Simulation summary

Task: estimate the r2SCAN+U result for MnGeO2(BO3) (#14).
Answer: formation energy -2.1 eV/atom

Task: estimate the r²SCAN result for Sr2Mg10Cd2Sn7 (#107).
Answer: formation energy -0.3 eV/atom

Q: What does r²SCAN give for CaSiO2 (#4)?
A: The formation energy is -2.8 eV/atom.

Task: estimate the r2SCAN+rVV10 result for Zn2OS (#4).
Answer: formation energy -1.3 eV/atom

Q: What does r²SCAN give for CoWN2 (#63)?
A: The formation energy is -0.2 eV/atom.

Task: estimate the r²SCAN result for MgMoCo (#7).
Answer: formation energy 0.1 eV/atom

Task: estimate the r2SCAN+rVV10 result for La2Th2Pu (#139).
Answer: formation energy 0.0 eV/atom

Q: What does r²SCAN give for FeCo3BeB (#5)?
A: The formation energy is -0.2 eV/atom.